Computed values

Formula & Symmetry & Theory & Remark & Formation energy referenced to the Imm2 phases of Li$_{2}$GeS$_{3}$ and Li$_{2}$SiS$_{3}$ [meV atom⁻¹] \\
\hline
monoclinic ordered Li$_{2}$Si$_{0.5}$Ge$_{0.5}$S$_{3}$ & Cm, No. 8 & hybrid DFT (HSE06) & doubtful: it includes the strain energy of another functional's geometry & -0.861 \\